Simulation summary

pair of bare Mo(110) and, as its reference, amorphous SiO2 with 4.1 OH/nm², initial uptake of Mo(CO)6 after the inhibitor pivalic acid (100 Pa; a full layer wherever it stays), precursor at 10 Pa by transition-state theory on optB88-vdW//r2SCAN+rVV10 (no better than guessing on published processes) (remark: r2SCAN+rVV10 missed its lab check on sticking probabilities; first steps on ideal surfaces, not a film's selectivity; one patch of a glass that a learned potential made; the limits are for a further step that takes 1 s or no time; the slab has a lower form; this approach missed its lab check on selectivity; uptake on Mo(110) is rough) -> lower bound on log10(r_uptake on Mo(110) / r_uptake on SiO2) at 150 °C -19.3, upper bound on log10 of the uptake-rate ratio, Mo(110) to SiO2, at 150 °C -9.2
clean Rh(111), surface Rh atom (bonded to 9 Rh, and to O of the adsorbate; 0.1 Å above the adsorbate-free surface's top heavy atom) beside intact adsorbed iPrOH, coverage 1.01 per nm² by r2SCAN ΔSCF on r2SCAN+rVV10 geometries -> EB(Rh 3d5/2) (EF = 0, calibrated to one experimental line) 307.03 eV, Rh 3d5/2 chemical shift referenced to the substrate's own Rh 3d5/2 line -0.19 eV, initial-state contribution to the substrate-referenced rhodium 3d5/2 binding-energy shift -0.25 eV, final-state relaxation term in BE(Rh 3d5/2) − BE(substrate Rh 3d5/2) 0.06 eV
amorphous In2O3, O atom (bonded to 4 In; 2.56 Å from the defect) at an O vacancy holding two H (charge +2; as one H on metal and a hydroxyl; the missing O was bonded to 4 In; nearest metals In at 2.1 Å, In at 2.5 Å, In at 2.8 Å, In at 2.9 Å and In at 3.5 Å) by HSE06 on r2SCAN geometries (remark: such values missed their lab check; a learned potential made the glass) -> NQCC C_Q for ¹⁷O 3.55 MHz
the aqueous cleavage of the Ge-H bond of Ge(GeH3)(OH)2-H (a cluster model of germanium) by HF2⁻, 3 further explicit waters, etchant at 1 mol/L, an alternative to the lowest path found, direct path with no adduct by LC-ωPBE-D3(BJ)/SMD//B3LYP-D4 (remark: this method missed its lab check; ωB97M-V's barriers for Ge and SiGe are far above those from measured etch rates) -> activation free energy at 25 °C (largest rise from the reactants or any earlier minimum) 125.9 kJ/mol
interstitial H in amorphous In-Ga-Zn oxide (In:Ga:Zn = 1:4:1), 174-atom sample no. 5 by HSE06 (relaxed in HSE06) (remark: a learned potential made the glass; not checked against measurements; the RPA puts such levels lower in energy) -> conduction band minimum minus the (+1/-1) transition level from the lowest formation energy over sites in each charge state (only the hydride included for -1) -0.62 eV, EC − ε(+1/-1) with each charge state at its lowest-energy site -0.49 eV
low-density non-crystalline InGaZnO4 (mass density 5.24 g/cm³), Ga atom (bonded to 4 O; 3.59 Å from the defect) at interstitial H (charge -1; as a hydroxyl; nearest metals Zn at 2.4 Å, In at 2.6 Å, In at 3.0 Å, Ga at 3.2 Å and Ga at 3.2 Å) by DFT-r2SCAN (remark: such values missed their lab check; a learned potential made the glass; metals trap two of the electrons, and in HSE06 such forms are almost never as stable as charge +1; includes a lasting rearrangement of the glass) -> ⁷¹Ga quadrupole coupling C_Q (eQV_zz/h) 19.6 MHz, asymmetry parameter of the nuclear quadrupole interaction 0.22
(101)-oriented α-cristobalite SiO2 with 4.9 × 10¹⁴ surface F atoms/cm², surface F atom (bonded to Si, and to Al of the adsorbate; 0.5 Å below the adsorbate-free surface's top heavy atom) beside intact adsorbed AlMe2Cl, coverage 0.61 per nm² by PBEsol ΔSCF on r2SCAN+rVV10 geometries (remark: its lab check passed, but had no case like this) -> BE(F 1s) relative to E_vac of the surface prior to adsorption (single-line experimental calibration) 694.00 eV
HfF4 on an initially clean (100) surface of TiN, coverage 0.86 per nm², intact by r2SCAN+rVV10 (remark: this method missed its lab check) -> adsorbate binding energy Eb (more negative = stronger binding) -3.07 eV
cation–anion co-doped tetragonal ZrO2 (P42/nmc) with V on 12.5% of cation sites and N on 6.25% of anion sites, stress-free, one quasi-random Zr28V4O60N4 cell by DFT-HSE06 (remark: not checked against measurements; the tetragonal cell is distorted, and is tetragonal only on average) -> minimum pseudocubic lattice parameter 5.051 Å, intermediate axis length of the pseudocubic unit cell 5.056 Å, longest pseudocubic lattice constant 5.276 Å
an isolated pair of neutral Mg and Cu atoms, lowest electronic state found, relative to the separate atoms by scalar-relativistic ωB97M-V (remark: not checked against measurements) -> interatomic potential at 0.15 Å 11622.4 eV, interatomic potential at 0.2 Å 6662.9 eV, interatomic potential at 0.25 Å 4254.7 eV, interatomic potential at 0.3 Å 2785.0 eV, interatomic potential at 0.35 Å 1876.8 eV, interatomic potential at 0.4 Å 1308.4 eV
process ZnHCl(g) + e⁻ → ZnH(g) + Cl⁺(g) + 2e⁻ by PBE0-D3(BJ)//ωB97X-D3(BJ) (remark: not checked against measurements) -> 0 K thermochemical threshold energy 17.53 eV
SiH4 on the Co-precovered (20.5 atoms nm⁻²), Co/Si-terminated CoSi(100) surface, 1.17 nm² cell by rev-vdW-DF2 (remark: it may split as it lands) -> total net Bader charge summed over the adsorbate atoms -0.06 e, work-function difference between the surface with and without the adsorbate -0.01 eV, harmonic ν_max of the adsorbate 2128 cm^-1